First-principles data

With r²SCAN, we obtain for BaSrZn₄O₆ (No. 12) an average distance d_avg from Sr to the 8 nearest atoms of 2.740 Å and an average distance d_avg from Ba to the 8 nearest atoms of 2.766 Å.

With r²SCAN, we obtain for SrCaPbSnO₆ (No. 7) an average distance d_avg from Sr to the 8 nearest atoms of 2.664 Å and an average distance d_avg from Ca to the 8 nearest atoms of 2.574 Å.